DFT results

rVV10 predicts that C<sub>4</sub>H<sub>3</sub>BrN<sub>2</sub> [P2<sub>1</sub>/c, monoclinic] (at 2 GPa) has a hole mass (harmonic mean over directions) of 1.587 m_e.
r2SCAN gives Sr3RuSe6 [R-3c] an energy of formation of -1.22 eV/atom.